Calculated properties

Calculations on gaseous Zr(OEt)2 (name: diethoxozirconium) with binary-encounter-Bethe (BEB) theory on G0W0 levels//ωB97X-D3(BJ) (remark: not checked against measurements; a ground state's spin is unsure; spin-contaminated) yield a total electron-impact ionization cross section Q_ion(50 eV) of 20.7 Å², a total electron-impact ionization cross section Q_ion(70 eV) of 21.6 Å², a total electron-impact ionization cross section Q_ion(100 eV) of 20.9 Å², a total electron-impact ionization cross section Q_ion(200 eV) of 16.6 Å², a total electron-impact ionization cross section Q_ion(500 eV) of 9.75 Å² and a total electron-impact ionization cross section Q_ion(1000 eV) of 5.92 Å².
With PBEsol on r2SCAN geometries, we obtain for Fe migration by the vacancy mechanism in HfN [Fm-3m] (on Hf's site, paired with a vacancy of Hf) (remark: not checked against measurements) an impurity–vacancy binding energy (positive if attractive) of 0.02 eV.
With HSE, we obtain for the (Si_Hf–Y_Hf) defect complex in baddeleyite-type hafnium oxide (charge 0, spin 1/2, about C1 symmetry, nucleus: Hf with 7 O at 2.05 to 2.23 Å, 2.16 Å from the atom with the most spin) (remark: a lower, rearranged state exists; the isotropic part lacks core polarization) a ¹⁷⁷Hf isotropic hyperfine parameter a_iso of -9.50 MHz and an axial part (A∥ − A_iso)/2 of the ¹⁷⁷Hf hyperfine tensor of -0.47 MHz.
With rev-vdW-DF2//r2SCAN+rVV10, we obtain for the reaction HCl(g) → Cl(surface) + 1/2 H2(g) on initially bare Si0.5Ge0.5(100), with buckled dimers (p(2×2)), after adsorbing 8.2 Cl per nm² (1.23 nm² cell) (remark: r2SCAN+rVV10 missed its lab check on metals; a rebuilt layer, which a real surface needn't reach; one random arrangement of the alloy) an average reaction energy from zero to this coverage of -1.26 eV.
Calculations on H diffusion along the Σ9 (221)[1-10] symmetric tilt grain boundary in fcc Ir with r²SCAN (remark: this method missed its lab check) yield a segregation energy relative to the most stable site in bulk Ir (negative = favourable) of -0.87 eV.
With r2SCAN+rVV10, we obtain for the band of the C-C stretch of CH3 bonded to C (the 2nd highest in wavenumber of 3 such; 2 modes per cell) at the reacting site after the step Cu(acac)2 → Cu(acac)* + acac* on adsorbate-free Ru(0001) (cell area 1.0 nm²) (remark: such values missed their lab check in r2SCAN+rVV10; the product may have lower forms) an intensity-weighted average harmonic wavenumber of 900 1/cm and a harmonic frequency of the deuterated isotopologue (D replacing H) of 796 1/cm.
Calculations on a surface O atom (bonded to 2 Al, and to Si of the adsorbate; level with the adsorbate-free surface's top heavy atom; one of 2 alike) beside the adsorbed product of the step O-H* + O-SiHCl2* → (O)2SiHCl* + HCl (earlier: SiHCl3 binds at O-H and loses Cl as HCl) on hydroxylated alpha-phase Al₂O₃ (0001) with 15.3 × 10¹⁴ bridging OH groups per cm² (adsorption density 0.73 nm⁻²) with PBEsol ΔSCF on r2SCAN+rVV10 geometries (remark: its lab check passed, but had no case like this; the product may have lower forms) yield an O 1s core ionization energy (relative to the vacuum level of the surface with no adsorbate, calibrated using one experimental peak) of 535.19 eV and an O 1s CLS relative to the substrate component of 0.84 eV.
Calculations on the reaction Zr* + 4 F* + 4 Zn(C2H5)2(g) → Zr vacancy + Zr(C2H5)4(g) + 4 ZnF(C2H5)(g) at a top Zr atom (originally bonded to 6 F; already out on the surface, 6.4 Å from its lattice site) on fluorinated m-ZrO₂(1̄11) with 18.0 F/nm² (reconstructed surface, 1.33 nm² cell) with r2SCAN+rVV10 (remark: this method missed its lab check on which materials etch; the surface has many rebuilt forms, and lower ones may exist; the surface is metastable, as it has a lower form) yield an energy change of the overall reaction per etched atom of 7.55 eV.
Calculations on the reaction O-H* + Ta(NMe2)5 → O-Ta(NMe2)4* + HNMe2 (first ligand exchange) on hydroxylated m-ZrO₂(001) with 7.5 bridging OH groups per nm² (1.07 nm² surface cell) with ωB97M-V//r2SCAN+rVV10 (remark: not checked against measurements) yield an E_ads before reaction (negative = bound) of -1.31 eV, an overall reaction energy, from separated reactants to separated products of -0.70 eV, a reaction energy ΔE, separated reactants → separated products, at the most favorable site found of -1.97 eV, a reaction energy ΔE, separated reactants → adsorbed products (before desorption) of -1.84 eV and an energy of desorption of the gaseous product of 1.15 eV.
With DD-PBE0 on HSE06 geometries, we obtain for the (Ag_Zn–Mg_Zn) defect complex in zinc oxide (Q = +1, S = 1, ~C1) a total spin population on the Ag atoms of 0.60 electrons, a total spin population on the Mg atoms of 0.00 electrons, a total spin population on the O atoms of 1.35 electrons and a total spin population on the Zn atoms of 0.05 electrons.
Calculations on an In atom (bonded to 6 O at 2.05 to 2.43 Å) in amorphous In-Ga oxide (In:Ga = 1:1) (defect-free, quenched sample 5) with HSE06 on r2SCAN geometries (remark: such values missed their lab check, which had only other elements; a learned potential made the glass) yield a C_Q(¹¹⁵In) of -299 MHz.
With PBE0-D3(BJ)/SMD//B3LYP-D4 with no outer waters and a literature proton hydration energy, we obtain for the dissociation of [TiO(C₃H₄O₄)(H₂O)₄]²⁺ into [TiO(C₃H₃O₄)(H₂O)₃]⁺, H₂O and H⁺ in water (ligand, in any protonation state: malonate) (remark: the same calculation in ωB97M-V/SMD missed its lab check; the method's mean absolute error on like measurements is 4.1 log units) an acid ionization constant (pK_a) at 25 °C of -7.0.